Q: What does r2SCAN, from the optical spectrum give for Hf3 Mn1 N3 (P4/mmm) (wavelength: 633, thickness: 10)?
A: The plasma frequency of the conduction electrons is 5.06 eV.